- BiRhCl6 in C2: PBEsol+DMFT largest paramagnetic-state d-shell local moment at long times 0.033 Bohr magnetons, instantaneous d-shell moment (maximum over sites) 1.087 Bohr magnetons
- monoclinic Ag2HgGeS2Te2 in C2, -4.5% uniaxial strain along [010], other dimensions held: MACE-MPA-0 (machine-learned potential) (remark: without LO-TO splitting) maximum zone-center phonon frequency (no LO-TO splitting) 321 cm^-1
- trigonal Hf2Ti2CN3 in P-3m1: DFT-r2SCAN density of electronic states g(E) within roughly 0.2 eV on either side of the Fermi level 0.291 states/eV per atom
- monoclinic HfZr2S2Se2Te2 in Cm, +2.4% biaxial strain in the (001) plane, other dimensions held: rVV10 density of electronic states g(E) within roughly 0.2 eV on either side of the Fermi level 0.133 states/eV per atom, energy relative to the unstrained structure 6.686 meV atom⁻¹, avg. in-plane stress (+ = tension) 1.579 GPa